According to r2SCAN+D3(BJ), a sheet of Po$_2$Bi$_2$S (bilayer, parallel stacking, Po over S) has an adhesion energy between the two layers of 0.352 J/m^2.

According to LDA, a sheet of In2SeS (two layers, parallel, S over Se) has an adhesion energy between the two layers of 0.067 J/m^2.

At the LDA level, a sheet of Ge$_2$SeTe (bilayer, parallel stacking, Se over Ge) shows an adhesion energy between the two layers of 0.127 J/m^2.

At the SCAN+rVV10 level, a sheet of PbAt$_2$ (2L, θ = 180°, At aligned over a deeper At atom) shows an adhesion energy between the two layers of 0.188 J/m^2.

At the PET-OMAD-S+D3(BJ) (machine-learned potential) level, a sheet of SrH2S2 (two layers, parallel, H over S) shows an adhesion energy between the two layers of 0.378 J/m^2.

At the rVV10 level, a sheet of SnHgSe$_2$ (two monolayers in the same orientation, selenium above selenium) shows an adhesion energy between the two layers of 0.250 J/m^2.

According to rVV10, a sheet of Te$_2$As$_2$S (bilayer, parallel stacking, Te over As) has an adhesion energy between the two layers of 0.405 J/m^2.

According to r2SCAN+D3(BJ), a sheet of Sc$_2$Se$_3$ (2L, θ = 180°, Se aligned over a deeper Se atom) (remark: doubtful: two programs disagree under rev-vdW-DF2) has an adhesion energy between the two layers of 0.306 J/m^2.